Computed values

PBEsol gives Hf5ZrS3 [R3] a formation enthalpy of -1.11 eV per atom.
HSE06 gives a neutral Sb vacancy in Ti6CSb2 [P-62m] (27-atom cell) a density of states within about 0.4 eV of the Fermi energy of 0.531 states/eV per atom.
SevenNet-l3i5 (machine-learned potential) gives CsRbPdH4 [P-4n2] a bulk modulus B_0 of 11 GPa.
PBEsol gives Co_Bi in Bi2Se3O10 [C2/c] (1-in-4 replacement) a total spin magnetic moment of the cell of 4 μ_B and a maximum site-projected spin moment of 2.752 μ_B.
HSE06 gives Y2MnSeS3 [R-3m] a maximum site-projected spin moment of 4.468 μ_B.
r2SCAN predicts that As_Ge in Sc2V2GeSi [P4mm] (1-in-4 replacement) has a substitution energy of -1.04 eV.
r2SCAN predicts that Cd_Ti (site 1 of 2) in gamma-trititanium pentaoxide (1-in-12 replacement) has a density of states within about 0.4 eV of the Fermi energy of 0.608 states/eV per atom.
HSE06 predicts that Hf4Nb2Al3C3 [C2/c] has a density of states within about 0.4 eV of the Fermi energy of 0.275 states/eV per atom.
PBEsol gives the (101) face of CoGe2 (cobalt digermanide) [I4/mcm] (9.4 Å thick layer) a workfunction of 4.66 eV.
Measurements on undoped NiMoO4 (C2/m) find an optical gap of 2.81 eV (powder, UV-Vis diffuse reflectance). AM05 gives Zn_Ni (site 2 of 2) in α-nickel(II) molybdate (1-in-4 replacement) a calculated maximum gap around the Fermi energy of 0.815 eV and a calculated E_LUMO − E_HOMO of 0.815 eV.
LDA predicts that the (010) surface of ZrTiMo2C4 [C2/m] (7.7 Å film) has a workfunction of 4.11 eV.
r2SCAN predicts that Li3Au8 [C2/m] has a unit-cell parameter a of 9.110 Å, a lattice parameter b of 4.022 Å, a unit-cell edge length c of 10.22 Å, a ρ_calc of 14.65 g cm⁻³, an avg. NN distance r_NN of 2.822 Å and a β (conventional cell) of 104.8 °.